Lu3Ni2Ga4 (Pnma), (102) surface, no spin | r²SCAN | specific surface energy 1.35 J m⁻²
Ga4SnSb2Te (I-42m), (211) surface | r²SCAN | specific surface energy 0.55 J m⁻²
GdNi₂Sn₂ (P4/nmm), (102) slab | r²SCAN | specific surface energy 1.18 J m⁻²
ordered GeTe₀.₈Se₀.₂ (I4/mmm), (114) slab | r²SCAN+rVV10 (remark: perhaps lowered by a distortion) | specific surface energy 0.36 J m⁻²
cesium tetrafluorooxovanadate(V) (CsVOF₄) (Pnma), (011) slab | r²SCAN | specific surface energy 0.16 J m⁻²
K2MnSe2 (Ibam), (110) surface | r²SCAN | specific surface energy 0.27 J m⁻²
Ca₇Mg₄CdO₁₂ (P3m1), (20-21) slab | r²SCAN | specific surface energy 1.20 J m⁻²
Ta₄ZnB (P4/mcc), (102) slab | r²SCAN | specific surface energy 2.94 J m⁻²
Li2BaAu3 (Cmcm), (110) surface | r²SCAN+rVV10 | specific surface energy 0.73 J m⁻²
Ba24Zr5ReO36 (P-3), (01-11) surface | r²SCAN (remark: may be polar) | specific surface energy 0.83 J m⁻²
Zr3AlO (Cmcm), (130) surface | r²SCAN+rVV10 | specific surface energy 1.85 J m⁻²
LuYO3 (P63/mmc), (10-12) surface | r²SCAN | specific surface energy 1.38 J m⁻²
Cs2NaSbCl6 double perovskite (Fm-3m), (311) surface | r²SCAN+rVV10 | specific surface energy 0.30 J m⁻²
pentasulfur hexanitride (N₆S₅) (C2/c), (010) slab | r²SCAN+rVV10 | specific surface energy 0.17 J m⁻²
LaGa₂Al₂ (I4/mmm), (112) slab | r²SCAN | specific surface energy 0.80 J m⁻²
m-lanthanum orthoniobate, (010) slab | r²SCAN | specific surface energy 0.70 J m⁻²
Gd3Pd6Ga2 (Im-3m), (110) surface | r²SCAN | specific surface energy 1.28 J m⁻²
Zr₆Ni₁₆Si₇ G-phase, (211) slab, NSP calculation | r²SCAN | specific surface energy 2.51 J m⁻²
SrLaNi₈B₂ (P6/mmm), (10-12) slab, NSP calculation | r²SCAN | specific surface energy 1.74 J m⁻²
Sc₇As₂Te₂ (Imm2), (031) slab | r²SCAN | specific surface energy 0.96 J m⁻²
VNi (P4/mmm), (001) slab, NSP calculation | r²SCAN | specific surface energy 2.97 J m⁻²
Ra₄HfO₆ (R-3c), (10-11) slab | r²SCAN (remark: perhaps lowered by a distortion) | specific surface energy 0.82 J m⁻²
Mg₆PtAg₅ (Cmmm), (132) slab | r²SCAN | specific surface energy 0.98 J m⁻²
CaYCuAs₂ (P6₃mc), (11-23) slab | r²SCAN | specific surface energy 1.11 J m⁻²